Cu2ZrS3 (space group C2/m), (001) surface, 12.8 Å film by BEEF-vdW => electron affinity 4.31 eV
Rh2O3(II)-type diiron trioxide (space group Pbcn, orthorhombic) by r2SCAN+rVV10 => calculated widest gap near the Fermi level 0.312 eV, calculated gap between filled and empty levels 0.312 eV [observed: Fe2O3 (hematite, R-3c): band gap = 2.2 eV (direct)]